DFT results

Formula, Theory, Remark, Energy per atom referenced to the Pm-3m structure [meV atom⁻¹]
YAH (YAlO3), DFT-LDA, doubtful: it includes the strain energy of another functional's geometry, 8.33
tetragonal PbTiO3, SCAN, doubtful: it includes the strain energy of another functional's geometry, -26.79